1. O vacancy near the interface of monoclinic HfO2 with its (001) face on amorphous SiO2, at a depth of 0.7 Å in monoclinic HfO2 from interface 1: HSE06 (remark: one site in one model; shallow levels aren't counted; the defect moves or rebonds away from this site; its rebonding leaves an atom further out short of a bond) stable charge with the Fermi level at the CBM of monoclinic HfO2 -2 e